Zn3In2Te6 (space group R3, no. 146)
functional: r2SCAN+rVV10
shear modulus: 19.4 GPa
tensile modulus: 49.5 GPa
Poisson's ratio: 0.28
crystal density: 5.71 g/cm³
modulus of hydrostatic compression: 37.2 GPa
elastic anisotropy (universal index): 0.35